Within rev-vdW-DF2, SiF₃I adsorbed on the Co/Si-terminated CoSi₂(110) surface is found to have a ΔZPE_ads of 0.01 eV, a net Bader charge of the adsorbate of 0.04 e, a Δφ on adsorption at 1.21 nm² per adsorbate of -0.28 eV and a highest adsorbate normal-mode frequency (harmonic approximation) of 951 cm⁻¹.